First-principles data

low-density amorphous InGaZnO4 (5.24 g/cm³), O atom (bonded to 2 Ga and 2 Zn at 1.86 to 2.27 Å), defect-free, quenched sample 7 by r2SCAN with semicore states (remark: such values missed their lab check; a learned potential made the glass) -> nuclear quadrupole coupling constant C_Q of ¹⁷O 3.12 MHz